DFT results

DFT (PBEsol) gives TiCo4Ni4 (space group I4/mmm) a formation energy of -0.13 eV/atom.
MACE-MPA-0+D3(BJ) (machine-learned potential) gives sulvanite-type VCu₃Se₄ a formation energy of -0.41 eV/atom.
r2SCAN-L gives BaPd₂Ga intermetallic (space group Pmmn) (remark: doubtful: it includes the strain energy of another functional's geometry) a formation energy of -0.71 eV/atom.
r2SCAN meta-GGA gives BaCaCoN₂ (barium calcium cobalt nitride) (space group C2/m) (remark: doubtful: it includes the strain energy of another functional's geometry) a formation energy of -0.65 eV/atom.
TM predicts that Hf₃Ti₄N₇ (hafnium titanium nitride) (space group R3m) (remark: doubtful: it includes the strain energy of another functional's geometry) has a formation energy of -1.83 eV/atom.
MACE-MPA-0 (machine-learned potential) predicts that Sr₃Au₂Pb₄ intermetallic (space group C2/m) has a formation energy of -0.49 eV/atom.
r2SCAN+D3(BJ)-ATM gives CuI2Br (space group P21/m) a formation energy of -0.43 eV/atom.
DFT (PBEsol) predicts that Cu₄MgCaSr₂P₄ (space group C2/m) (remark: doubtful: it relaxed to a cell whose proportions differ from the given one's by over 8%) has a formation energy of -0.76 eV/atom.
rVV10 predicts that a two-dimensional crystal of ordered In₀.₃₇₅Ga₀.₆₂₅Se₀.₅S₀.₅ (space group Pm) (1 layer) has a formation energy of -0.53 eV/atom.
r2SCAN+D3(BJ)-ATM gives Ca₂Ge₃O₈ (space group C2/m) a formation energy of -2.41 eV/atom.
r2SCAN meta-GGA gives ordered InTe₀.₅Se₀.₅ (space group R3̄m) a formation energy of -0.45 eV/atom.
HSE06 hybrid DFT predicts that Co10InRh3Ni2 (space group Pm) (remark: doubtful: it includes the strain energy of another functional's geometry) has a formation energy of -0.09 eV/atom.
DFT (PBEsol) predicts that beta-CrRbCl₃ (remark: not the ground state) has a formation energy of -1.39 eV/atom.
DFT (PBEsol) predicts that Ba3Hf2MnO9 (space group P-3m1) has a formation energy of -3.13 eV/atom.
DFT (PBEsol) predicts that RhCo₂Al₃ intermetallic (space group P4/mmm) has a formation energy of -0.76 eV/atom.
DFT (PBEsol) gives CaMgIn intermetallic (space group P6̄2m) a formation energy of -0.36 eV/atom.